DFT results

amorphous Si3N4, surface groups: 4.3 NH2/nm² + 4.3 NH/nm², reaction N-[C6H12BO2]* + MoCl5 → N-MoCl4* + [C6H12BO2]Cl at a full inhibitor layer of pinacolborane (bound by HBpin + H* → BC6H12O2* + H2; 1.7 per nm²), less one molecule per cell,, supercell area of 1.16 nm²
functional: HSE06-D3(BJ)//r²SCAN+rVV10
remark: not checked against measurements; its edge-sharing tetrahedra may be unusually reactive; one patch of a glass that a learned potential made; the slab has a lower form
TS energy relative to separated reactants: 1.61 eV
activation energy E_a referenced to the adsorbed state: 3.28 eV
reaction energy to the adsorbed products, relative to the separated reactants: -1.43 eV
reaction energy from the separated reactants to the separated products: -1.03 eV

Rh self-diffusion along the coincidence interface of Rh(111) with N-terminated WC-type TaN(0001), 16:13 lattice match, 13.9° rotation, strains of 1.5% and 1.5% in TaN
functional: RPBE
remark: the same calculation in r2SCAN missed its lab check; an idealized interface
V_Rh migration barrier along [-101]: 1.37 eV
V_Rh migration barrier along [1-21]: 1.37 eV

amorphous mixed oxide of indium, gallium and zinc in the atomic proportions 10:1:1, Ga atom (bonded to 4 O; 3.28 Å from the defect) at an O vacancy holding two H (charge +2; as one H on metal and a hydroxyl; the missing O was bonded to 3 In; nearest metals In at 1.8 Å, In at 2.3 Å, In at 2.3 Å, In at 3.2 Å and In at 3.6 Å)
functional: r²SCAN
remark: not checked against measurements; a learned potential made the glass; without the cell's charged background, about 0.2 eV higher per unit of positive charge; with the core hole its sign may differ
Ga 1s XPS binding energy shift (initial-state approximation) referenced to the mean of all Ga sites in the defect-free film: 0.42 eV
Ga 1s binding energy shift in the initial-state approximation, relative to the same atom without the defect: 0.11 eV

clean TiO2 anatase (101), ordered monolayer of the phosphonic acid C8H19O3P (R-PO(OH)2 → RPO3H* + H*, R = octyl, H* on a surface anion), areal density 2.58 nm⁻², 1-molecule supercell
functional: rev-vdW-DF2
remark: not checked against measurements
monolayer formation energy per molecule from the uncoated substrate and the vapor (negative values favorable): -2.78 eV
ΔE_rxn per unit area (vs uncoated surface + gas, negative if exothermic): -7.2 eV/nm²

Al at the bcc Mo Σ11 (113)[1-10] symmetric tilt boundary, solute coverage of one atom per 0.99 nm²
functional: RPBE
remark: only its sign in r2SCAN was checked against measurements
change in Griffith work of interfacial separation per solute atom (Rice-Wang, negative if embrittling), solute at the energetically preferred site on either fracture surface: -0.54 eV

the aqueous conversion of [In(C2H7NO)2(H2O)2]³⁺ (distorted octahedral, singlet, ligand bound by 2 alcohol OH and 2 amine N, protonated at coordinated alcohol O ×2) to [In(C2H7NO)2(H2O)3]³⁺ (octahedral, singlet, ligand bound by 1 alcohol OH and 2 amine N, protonated at alcohol O and coordinated alcohol O), balanced by liquid water; ligand, in any protonation state: ethanolamine
functional: PBE0-D3(BJ)/SMD//B3LYP-D4 with no outer waters
remark: not checked against measurements
standard free energy change ΔG° at 25 °C: 8.2 kJ mol⁻¹

aqueous cleavage of the Si-O bond of Si(CH3)3-OSi(OH)3 (a cluster model of a silylated oxide or low-k film) by HF with HCl, reactants plus 3 explicit H2O, preformed etchant complex conc. 1 M, direct non-adduct route
functional: ωB97M-V/SMD//B3LYP-D4
remark: this method missed its lab check; the change with temperature is unreliable
effective activation Gibbs energy at 80 °C (maximum rise above the lowest preceding minimum, reactants included): 97.8 kJ mol⁻¹
base-10 logarithm of the per-bond Eyring rate in s⁻¹ at 80 °C and a pre-associated etchant concentration of 1 mol L⁻¹: -1.6

α-Ge, substitutional selenium, N_defect = 1E+20 cm-3, zero defect charge
functional: PBEsol (partly with r²SCAN force constants) + T-matrix and Boltzmann transport
remark: the same calculation in r2SCAN missed its lab check; rough, as its electronic state depends on the k-points; the host's gap nearly or wholly closes in this functional; the force constants are rough
mode-averaged phonon-defect scattering rate at 0.5 THz with only the interatomic force constants (IFCs) perturbed: 0.10 ns⁻¹
mode-averaged phonon-defect scattering rate at 1 THz with only the interatomic force constants (IFCs) perturbed: 2.2 ns⁻¹
mode-averaged phonon-defect scattering rate at 1.5 THz with only the interatomic force constants (IFCs) perturbed: 26 ns⁻¹
mode-averaged phonon-defect scattering rate at 2 THz with only the interatomic force constants (IFCs) perturbed: 48 ns⁻¹
mode-averaged phonon-defect scattering rate at 3 THz with only the interatomic force constants (IFCs) perturbed: 34 ns⁻¹
mode-averaged phonon-defect scattering rate at 4 THz with only the interatomic force constants (IFCs) perturbed: 25 ns⁻¹

monoclinic HfO2, arsenic dopant on a hafnium site, spin magnetic moments of 0 and 1 μB in charge states +1 and 0, respectively
functional: DD-r²SCAN
remark: one charge is never the lowest (negative U); the host also self-traps holes; such barriers missed their lab check, and real ones can be far lower
height of the crossing point above the initial-state minimum in the configuration coordinate diagram, hole capture at q = 0: 0.35 eV
nonradiative hole capture barrier in the Marcus approximation, charge state 0 before capture: 0.09 eV

O-O dimer formed by self-trapped holes (peroxide, defect charge +2) in a-InGaZnO4 at a reduced mass density of 5.53 g/cm³, localized within a few Å of an O site at the valence band maximum, originally coordinated by two Zn (1.89, 1.91 Å) and one In (2.13 Å)
functional: r²SCAN
remark: a learned potential made the glass; not checked against measurements, and a related check on crystals missed; one site in one model; the holes would rather be in the valence band
transition level ε(+2/0) measured down from the CBM: 1.66 eV
transition level ε(+2/0) measured from the VBM: -0.41 eV

amorphous mixed oxide of indium, gallium and zinc in the atomic proportions 1:3:2, O atom (of a hydroxyl; neighbours Zn at 1.94 Å (which has 4 O), Zn at 1.98 Å (4 O), Zn at 2.16 Å (4 O); H at 0.998 Å; 1.0 Å from the defect) at interstitial H (charge +1; as a hydroxyl; nearest metals Zn at 2.2 Å, Zn at 2.4 Å, Ga at 2.4 Å, Zn at 2.5 Å and Zn at 2.5 Å)
functional: HSE06 on r²SCAN geometries
remark: such values missed their lab check; a learned potential made the glass; the sign means little, as η is near 1
¹⁷O quadrupole coupling C_Q (eQV_zz/h): -3.86 MHz
electric-field-gradient (EFG) asymmetry η: 0.94

c-Si, rhodium at an interstitial site, energetically preferred configuration in each charge state
functional: DD-r²SCAN
defect relaxation volume for q = 0: 3.7 Å³
(dE_f/dε_∥)_min over orientations, (001) biaxial strain, tension positive, q = 0: -47 meV/%
maximum dE_f/dε over defect orientations for biaxial tensile strain in the (001) plane, charge state 0: 9 meV/%
rate of change of the formation energy with uniaxial-stress tensile strain along [110], q = 0, lowest value over orientations: -22 meV/%
strain derivative of the defect formation energy for uniaxial stress along [110] (tensile strain positive), charge state 0, maximum over defect orientations: 14 meV/%

SiO2 on Si(110), Si atom (bonded to 2 O at 1.64 to 1.67 Å and 2 Si at 2.33 to 2.38 Å; 2.4 Å from the defect's centre; 0.8 Å into the Si from the interface) at a Si vacancy (charge -1; spin moment 1 μB; 1.0 Å into the Si from the interface) in a stack
functional: PBEsol ΔSCF on HSE06 geometries
remark: atoms' shifts narrowly missed their lab check; one small model of the interface; the mean of any spin-split line; the frozen core made Si's shifts 12% too large in test molecules
Si 2p binding energy shift with respect to the same atom without the defect: 0.67 eV

the gas-phase dissociative ionization e⁻ + CrOBr → CrBr + O⁺ + 2 e⁻
functional: ωB97M-V//ωB97X-D3(BJ)
remark: not checked against measurements
reaction threshold energy from thermochemistry at 0 K: 18.37 eV

alpha-GaN, chromium dopant on a gallium site, charge 0, spin 3/2, about C1 symmetry, nucleus: Cr with 4 N at 1.95 to 1.99 Å, part of the defect and with the most spin
functional: DD-PBE0 on HSE06 geometries
net unpaired spin inside the atomic Voronoi polyhedron: 2.790 electrons

antipolar orthorhombic (Pbca) Hf0.5Zr0.5O2 with Sc on 6.25% of the cation sites and compensating vacancies on 1.56% of the O sites, stress-free, one quasi-random Hf15Zr15Sc2O63 cell
functional: r²SCAN+rVV10
effective CN of Sc: 6.3
d_mean(Sc), bond length: 2.141 angstrom
effective CN of Hf: 6.8
d_mean(Hf), bond length: 2.131 angstrom
effective CN of Zr: 6.7
d_mean(Zr), bond length: 2.144 angstrom

CCC/C54-TiSi2(111) (Si-terminated)
functional: rev-vdW-DF2
remark: this method missed its lab check; the surface itself rearranges
formation energy relative to CH4(g) and H2(g): 4.91 eV

aqueous cleavage of the B-O bond of [B(OH)F2-OSiH3]⁻ (a cluster model of borosilicate glass) by F⁻, dissociative route in 1 M etchant with 3 extra explicit solvent waters
functional: DLPNO-CCSD(T)/CBS//B3LYP-D4 plus ωB97M-V/SMD solvation
remark: this method missed its lab check; continuum solvation is poor at so high a charge
Gibbs free energy of association of the separated reactants into the reactant complex at 25 °C: 44.4 kJ mol⁻¹
Gibbs free energy of the intermediate (bond cleaved, nothing in its place) relative to the separated reactants at 25 °C: 133.8 kJ mol⁻¹
free energy of the product complex with respect to the isolated reactants at 25 °C: 43.6 kJ mol⁻¹

the gas-phase reaction W(CO)5 → W(CO)4 + CO
functional: a collision-limit estimate on r²SCAN-D4//PBE0-D3(BJ)
remark: not checked against measurements
log10 of the upper limit to the high-pressure-limit rate constant (s⁻¹) at 200 °C: -3.9
log10 of the upper limit to the high-pressure-limit rate constant (s⁻¹) at 300 °C: 0.0
log10 of the upper limit to the high-pressure-limit rate constant (s⁻¹) at 400 °C: 2.7

hydroxylated (101) surface of α-cristobalite SiO2, 4.9 OH nm⁻², all single silanols, reaction O-SiH2(NEt2)* → O-SiH3* + EtN=CHMe (β-hydride elimination; following O-H* + SiH2(NEt2)2 → O-SiH2(NEt2)* + HNEt2; the grafted Si is bonded to one O of the surface), surface supercell of 1.63 nm²
functional: r²SCAN+rVV10
remark: not checked against measurements
ΔE to the non-interacting products (reaction energy): 2.17 eV
ΔE_rxn (separated products, best site found): 2.12 eV
energy change of reaction up to the adsorbed products: 1.40 eV
desorption energy E_des (gaseous product): 0.77 eV

the reactant complex of the gas-phase reaction Si(OCH3)3(CH2CH2CH3) + HOSiH2OSiH2OH → Si(OCH3)2(CH2CH2CH3)(OSiH2OSiH2OH) + CH3OH, singlet; path: proton relay through the neighboring OH; second reactant: a molecular model of a pair of neighbouring silanols; surface modeled: silica
functional: r²SCAN-D4//ωB97X-D3(BJ)
remark: not checked against measurements
relative enthalpy ΔH at 298 K (isolated reactants taken as zero): -60.7 kJ mol⁻¹

gas-phase dissociation SiF2(NEt2)⁺ → SiF(NEt2) + F⁺
functional: ωB97M-V//ωB97X-D3(BJ)
remark: not checked against measurements
ΔE_diss(0 K): 14.93 eV

gas-phase reaction RuO4 → RuO3 + O
functional: a collision-limit estimate on PBE0-D3(BJ) with Lindemann falloff
remark: not checked against measurements; the products need a change of spin
upper bound on the rate constant as log10(k/s⁻¹), 300 °C, 100 Pa N2: -18.4

the gas-phase dissociative electron attachment e⁻ + ScCl3(C2H4) → ScCl2(C2H4) + Cl⁻
functional: B2GP-PLYP-D3(BJ)//ωB97X-D3(BJ)
remark: not checked against measurements
reaction threshold energy from thermochemistry at 0 K: 1.11 eV

Σ11 (113)[1-10] symmetric tilt grain boundary in rock-salt HfN
functional: PBEsol + SOC + Landauer transport
remark: the same calculation in r2SCAN missed its lab check on pure metals' clean boundaries
areal resistance: 4.52 fΩ m²
mean electron reflection probability: 83.3 %
ballistic Landauer conductance per unit area: 0.1842 ×10¹⁵ S/m²

polar orthorhombic ZrO2 (space group 29) with cation-site Ba at 3.12% and compensating O vacancies on 1.56% of the O sublattice, uniform cation-plane-crossing switching path through Pbcm (oxygen crosses), (001) film, ε_biax = -1%, one quasirandom Zr31BaO63 cell
functional: r²SCAN
remark: not checked against measurements
polarization reversal barrier: 132.8 meV per formula unit
energy of the switched state relative to the initial state, with the dopant sites unchanged: -0.1 meV per formula unit
ferroelectric polarization P_s along c, half of the total reversal 2P_s: 63.3 μC/cm2

V_O + N near the interface of a-Al2O3 on a-InGaZnO4, distance from interface 2 into the amorphous InGaZnO4: 0.7 Å
functional: HSE06
remark: one site in one model
spin-only total magnetic moment of the supercell, charge state +1: 0.00 μB
d(N–O), shortest bond of the N atom, q = +1: 1.545 angstrom
intrinsic atomic orbital (IAO) partial charge of N in charge state +1: -0.60 e

V_O + H near the interface of a-SiO2 on a-InGaZnO4, distance from interface 1 into the amorphous SiO2: 5.6 Å
functional: HSE06
remark: one site in one model; the passivant doesn't stay bonded at the defect; its depth differs with its charge; not checked against measurements
energy required to remove the H atom to a free neutral atom at fixed defect charge +2: 1.87 eV

NiSi (Pnma), S trapped at a vacancy of Ni, S next to 4 Si and 1 Ni, including the vacancy's formation, S taken from H2S with release of H2, removed Ni referred to the pure element
functional: r²SCAN+rVV10 on rescaled r²SCAN geometries
remark: not checked against measurements
heat of solution without zero-point correction: 3.64 eV
impurity solution energy after r2SCAN zero-point correction: 3.56 eV

InMe3 adsorbed on bare cubic TaN(100), distorted, coverage 0.65 per nm², intact
functional: r²SCAN+rVV10
remark: the thin slab distorts; the surface is metastable, as it has a lower form; at best metastable, as a reacted form is lower in r2SCAN+rVV10
shortest bond length between an C atom of the adsorbate and an Ta atom of the surface: 2.67 angstrom
shortest bond length between an In atom of the adsorbate and an N atom of the surface: 2.27 angstrom
shortest bond length between an H atom of the adsorbate and an Ta atom of the surface: 2.27 angstrom
largest Δr(In–C) upon adsorption: 0.063 angstrom

AlH(N(CH3)2) adsorbed on Al-terminated θ-CuAl2(001)
functional: rev-vdW-DF2
remark: this method missed its lab check
reaction energy to form it from solid aluminum and gaseous CH4, NH3 and H2: 0.40 eV

reaction Co(tmeda)Cl2(g) + Si3H8(g) → CoSi2(s) + tmeda(g) + SiCl2(g) + 4 H2(g), tmeda: tetramethylethylenediamine
functional: ωB97M(2) with measured sublimation enthalpies and rev-vdW-DF2's formation energy of the solid
remark: the same calculation in ωB97M-V missed its lab check
Δ_rH(298 K): -0.60 eV